First-principles data

Crystal	Space group	System	Functional	Remark	Result
NiCdF6	R-3, rhombohedral	neutral Cd antisite on the Ni site, supercell of 32 atoms	PBEsol	-	total magnetic moment per cell 2.001 Bohr magnetons; largest local magnetic moment (spin contribution) 0.277 Bohr magnetons
(100) Fe3Pt2Ni surface	C2/m, monoclinic	thickness t = 19.2 Å	PBEsol	-	mean nearest-neighbour (NN) spacing 2.527 Å; vertical distance between the film's topmost and bottommost nuclei 16.98 Å; minimum atomic pair distance r_min 2.492 Å
(110) HgSb2 surface	I41/amd, tetragonal	thickness t = 8.2 Å	LDA	doubtful: it includes the strain energy of another functional's geometry	surface energy γ 0.47 J m-2
Hg5S2Te3	I-4m2, tetragonal	-	PBEsol	-	lowest q = 0 optical phonon frequency ν_opt (minus sign if imaginary) 12.99 cm^-1
RhPtGe	F-43m, cubic	neutral Rh antisite on the Ge site, supercell of 24 atoms	r2SCAN+rVV10+SOC	-	density of states within about 0.4 eV of the Fermi energy 0.535 states/eV per atom
manganese aluminium boride	P4/mbm, tetragonal	Ti at the Mn position, 1 of 12 replaced	r2SCAN	doubtful: it includes the strain energy of another functional's geometry	substitutional energy -0.49 eV
(010) calcium zirconium trioxide surface	Cmcm, orthorhombic	thickness t = 5.2 Å	LDA	-	calculated band-gap energy 1.93 eV
MgZrN2	Pnma, orthorhombic	-	optB86b-vdW	doubtful: it includes the strain energy of another functional's geometry	heat of formation -1.54 eV atom⁻¹